Computed values

formula	case	functional	remark	segregation energy from the film's middle (negative if favorable) [eV per Be]
wurtzite ZnO (10-10) slab model (space group P63mc, 6 cation layers, no substrate)	2×1 cell, bare, doped with 1 Be for Zn per 34 Å² cell, dopants in the second cation layer	PBEsol on r2SCAN+rVV10 geometries	the same calculation in r2SCAN+rVV10 missed its lab check	-0.039